PBEsol ΔSCF on r2SCAN+rVV10 geometries run on silylated SiO₂ (α-cristobalite, (101) face) with 2.4 –OSi(CH₃)₃ and 2.4 residual OH per nm², O atom (in a molecule with no bond to the surface; bonded to H and C; accepting an H bond from O, donating an H bond to O) of intact adsorbed MeOH, at a coverage of 0.61/nm² (remark: its lab check passed, but had no case like this; one of several forms of this termination) finished: O 1s XPS peak position on a binding-energy scale zeroed at the adsorbate-free surface's vacuum level and calibrated with one measured line = 537.83 eV, EB(O 1s) − EB(substrate O 1s) = 0.61 eV